Calculated properties

## β-Si3N4(0001) surface with 6.0 NH2 and 6.0 NH groups per nm², etch step (*N)2(*NH)Si(CF3) + H2O(g) → (*N)2Si(CF3)(OH) + *NH2 (H2O breaking the Si-N back bond (to *NH)), surface unit cell of 1.50 nm²
r2SCAN+rVV10 results
remark: not checked against measurements
adsorption energy E_ads prior to reaction, with negative values for exothermic adsorption: -0.52 eV
ΔE_rxn (separated reactants → product): 1.70 eV

## the aqueous cleavage of the Ge-H bond of GeH(GeH3)F-H (a cluster model of germanium) by OH⁻, 3 further explicit waters, etchant at 1 mol/L, associative path
LC-ωPBE-D3(BJ)/SMD//B3LYP-D4 results
remark: this method missed its lab check; no saddle was found, so a constrained structure stands in for it; in ωB97M-V/SMD it lies below a neighboring minimum, so is no barrier from that side
ΔG of TS1 for Ge-O bond formation at 25 °C with respect to the separate reactants: 30.0 kJ/mol

## amorphous oxide with a metal composition of In:Ga:Zn = 4:1:1, Ga atom (neighbours O at 1.82, 1.82, 1.84 and 1.96 Å; nearest metal Zn at 2.95 Å; 2.44 Å from the defect) at interstitial H (charge +1; as a hydroxyl; nearest metals Ga at 2.4 Å, In at 2.7 Å, In at 2.7 Å, Ga at 2.9 Å and Ga at 3.1 Å)
LAK on r2SCAN geometries results
remark: such values missed their lab check; a learned potential made the glass
⁷¹Ga quadrupole coupling constant (C_Q): 23.8 MHz
quadrupolar asymmetry: 0.39

## CO2 adsorbed on the hydroxylated bixbyite Y2O3 (111) surface (3.1 bridging OH nm⁻²), undissociated, 0.52 molecules/nm²
r2SCAN+rVV10 results
surface distortion energy: 1.07 eV
ΔE_def of the adsorbate: 2.62 eV
interaction energy of the strained adsorbate and surface in the distortion/interaction analysis: -5.47 eV
nonlocal vdW term of the adsorption energy: -0.20 eV
zero-point energy change upon adsorption (ΔZPE): 0.06 eV
highest harmonic vibrational frequency of the adsorbate: 1627 1/cm

## Y-doped tetragonal (P42/nmc) ZrO2 with Y on 6.25% of cation sites and compensating vacancies on 1.56% of O sites, in-plane cell vectors of the polar phase's (001) plane scaled by +2% biaxial strain, own orientation of lowest energy, one special quasi-random Zr30Y2O63 cell
HSE06 on r2SCAN+rVV10 geometries results
remark: not checked against measurements; the tetragonal cell is distorted, and is tetragonal only on average
calculated E_gap (counting any defect levels): 5.59 eV

## monoclinic hafnium(IV) oxide (space group No. 14), Ag-on-Hf substitution (AgHf), total magnetic moment 0 μB for q = +1 and 1 μB for q = 0
DD-r2SCAN + one-dimensional multiphonon theory with HSE06 coupling results
remark: one charge is never the lowest (negative U); the carrier changes its orbital on the way; one vibration describes it poorly; from an extrapolated curve; other routes probably dominate; such values missed their lab check badly, and real capture can be far faster
direct multiphonon electron capture cross-section at room temperature, charge state +1: 1.7e-18 cm²

## aqueous-phase attack of the OH⁻ ion that cleaves the Si–N bond of Si(NHSiH3)3-NH2 (a cluster representing silicon nitride), plus 3 explicit H2O, etchant conc. 1 M, proceeding associatively
ωB97M-V/SMD//B3LYP-D4 results
remark: this method missed its lab check; ωB97M-V's Si-N barriers are far below those from measured etch rates
Gibbs energy of activation at 25 °C taken as the largest increase from the reactants or any preceding minimum: 53.7 kJ/mol
log10 of the Eyring rate constant per bond (s⁻¹) at 25 °C and 1 M etchant: 3.4
log10 of the dilute-limit bimolecular TST rate constant per bond in M⁻¹ s⁻¹ at 25 °C: 3.4

## gas-phase dissociation SiPhF3 → SiPhF2 + F
PBE0-D3(BJ)//ωB97X-D3(BJ) results
remark: not checked against measurements
ΔE_diss(0 K): 6.72 eV

## CH3N(CH)CH2CH(CH3)O adsorbed on the Ni(111) surface
rev-vdW-DF2 results
remark: this method missed its lab check
ΔE_form (ref. CH4(g), NH3(g), H2O(g), H2(g)): 4.13 eV

## clean Co(0001) surface, surface Co atom (bonded to H and 9 Co; level with the adsorbate-free surface's top heavy atom; one of 6 alike) beside reacted GeH4 (split into GeH (on Co) and 3 × H (on Co)), 1.19 nm⁻² coverage
r2SCAN ΔSCF on r2SCAN+rVV10 geometries results
remark: its lab check passed, but had no case like this; other products may be lower; about the mean of a spin-split line
Co 2p3/2 relative binding energy (substrate line set to zero): -0.01 eV
initial-state term of ΔEB(Co 2p3/2) relative to the substrate line: -0.02 eV
final-state term of ΔEB(Co 2p3/2) relative to the substrate peak: 0.01 eV

## SiO2 on Si(001) (model 2), O atom (bonded to 2 Si at 1.65 to 1.75 Å with an angle of 142°; 2.5 Å from the defect's centre; 2.1 Å into the Si from the interface) at a regular Si-Si bond with added H (charge -1; 1.6 Å into the Si from the interface) in a stack
HSE06 ΔSCF results
remark: atoms' shifts narrowly missed their lab check; one small model of the interface
change in the same atom's O 1s binding energy on introducing the defect: -1.22 eV

## amorphous InGaZnO4 (cooled at 3 K/ps), In atom (bonded to 6 O at 2.08 to 2.33 Å), defect-free, quenched sample 3
LAK on r2SCAN geometries results
remark: such values missed their lab check, which had only other elements; a learned potential made the glass
indium-115 quadrupolar coupling C_Q: 151 MHz

## SiCl_ads → Cl_ads + Si_ads on the (111) surface of molybdenum
r2SCAN+rVV10//rev-vdW-DF2 results
remark: the same calculation in rev-vdW-DF2 missed its lab check; no saddle was found on the path
energy barrier of the proposed pathway from the adsorbed reactant: 0.00 eV

## rutile-structured TiO2 with 2 aluminum substituted for titanium and 1 missing oxygen atom per 16 formula units, lowest-energy ordering sampled, (110) thin film, 50% of the misfit with MoO2 accommodated elastically, Cm structure, undistorted rutile axes labeled so that a ≤ b
r2SCAN+rVV10 results
remark: not checked against measurements; the rutile cell can't hold a distortion that may lower it; for one orientation of the dopants
lattice parameter a: 4.658 Å
b-axis lattice constant: 4.658 Å
lattice constant c: 2.861 Å
cell volume per formula unit: 31.04 Å3
largest departure of a unit-cell angle from 90°: 0.1 degrees

## conversion of SiN(CH3)2* + H* to HN(CH3)2* + Si* over IrSi(011) with Si termination (b the shortest axis, c the longest)
harmonic transition-state theory on rev-vdW-DF2 results
remark: this method missed its lab check on barriers
200 °C forward rate constant per site at unit coverages, log10(k/s⁻¹): 3.1
300 °C forward rate constant per site at unit coverages, log10(k/s⁻¹): 4.9
400 °C forward rate constant per site at unit coverages, log10(k/s⁻¹): 6.1
lg(k_rev/s⁻¹) at 300 °C, site-normalised, unit coverages: 4.7

## the gas-phase dissociation SnMeF2 → SnF2 + CH3
r2SCAN-D4//ωB97X-D3(BJ) results
remark: not checked against measurements
ΔE_diss(0 K): 0.75 eV

## a-SiO2 slab with 4.1 surface OH per nm², RuO4 adsorbed on a full inhibitor layer of 1,2,4-triazole (bound by triazole + OH* → C2H2N3* + H2O; 3.4 per nm²), less one molecule per cell,, 1.45 nm² surface unit cell, gas-phase pressure of 10 Pa
transition-state theory on r2SCAN+rVV10 results
remark: not checked against measurements; one patch of a glass that a learned potential made; the slab has a lower form; with estimated vibrations
base-10 logarithm of the equilibrium fractional coverage of the intact adsorbate at 250 °C, without reactions: -7.0

## formation of 2 OH* from H2O* and O* on the Ir(211) facet
rev-vdW-DF2 results
O-H separation at the saddle point for the dissociating bond: 1.16 Å
transition-state H–O distance for the bond being formed: 1.27 Å
magnitude of the imaginary vibrational wavenumber at the saddle point, slab kept rigid: 702 1/cm
net Bader charge on the adsorbate in the activated complex: -0.68 e
zero-point energy correction to the forward activation energy: -0.10 eV

## bixbyite diindium trioxide, Zn–vacancy complex (ZnIn–VIn), lowest-energy state along the hop path
hybrid DFT (HSE06) results
remark: the pair may not be bound; a rival form or path lies close; not checked against measurements
lowest diagonal component of the elastic dipole tensor in its principal axes, for charge state -4 and a Fermi level at the valence band edge (positive if it swells the crystal): 7.9 eV
intermediate principal double-force moment of the defect (elastic dipole, positive = expansive), charge -4, Fermi level at the top of the valence band: 8.7 eV
maximum eigenvalue of the elastic dipole tensor Pij for q = -4 and EF = E_VBM (positive = expansive): 13.4 eV

## W(CH3) adsorbed on W(110)
r2SCAN+rVV10//rev-vdW-DF2 results
remark: the same calculation in rev-vdW-DF2 missed its lab check
formation energy with W(s), CH4(g) and H2(g) as reference states: 1.37 eV

## La-doped wurtzite AlN with La on 16.7% of cation sites, confined to alternate (0001) planes, σ = 0, Al40La8N48 supercell, monodomain
DFT (PBEsol) results
remark: not checked against measurements
elastic stiffness constant C11: 261 GPa
elastic stiffness constant C12: 115 GPa
elastic stiffness constant C13: 100 GPa
elastic stiffness constant C33: 294 GPa
elastic stiffness constant C44: 59 GPa

## substitutional Ti on the Hf site in the TiN(001)/m-HfO2(010)/TiN(001) metal–insulator–metal stack, interface 1, m-HfO2 side, 10.6 Å from the electrode's surface plane, site bonded to 7 O, 9.4×10¹³ /cm²
LAK results
remark: one site in one model; not checked against measurements
formation energy at the electrode's Fermi level (against hcp Ti and hcp Hf): 1.11 eV

## (CH3)3CN on Si-terminated t-WSi2(112), 1.66 nm² surface supercell
optB88-vdW//rev-vdW-DF2 results
remark: not checked against measurements
ΔEf per adsorbate at θ = 0.6 nm⁻² (ref. CH4(g), NH3(g), H2(g)): 1.60 eV
ΔEf per adsorbate at θ = 1.2 nm⁻² (ref. CH4(g), NH3(g), H2(g)): 1.60 eV
ΔEf per adsorbate at θ = 1.8 nm⁻² (ref. CH4(g), NH3(g), H2(g)): 1.66 eV
ΔEf per adsorbate at θ = 2.4 nm⁻² (ref. CH4(g), NH3(g), H2(g)): 1.68 eV
ΔEf per adsorbate at θ = 4.2 nm⁻² (ref. CH4(g), NH3(g), H2(g)): 2.44 eV

## single ruthenium adatom at a B step with a triangular microfacet on Ru(0001), with Si in every third edge site
transition-state theory on r2SCAN+rVV10 with PBEsol's prefactor results
remark: this method missed its lab check on barriers; functionals disagree on its spin; the slab's magnetism may be an artefact; the added element's arrangement is assumed
hopping rate per path along the step edge, at its foot, at 25 °C: 1.9 s⁻¹
hopping rate per path along the step edge, at its foot, at 100 °C: 480 s⁻¹
hopping rate per path along the step edge, at its foot, at 250 °C: 260000 s⁻¹
hopping rate per path along the step edge, at its foot, at 400 °C: 8.4e+06 s⁻¹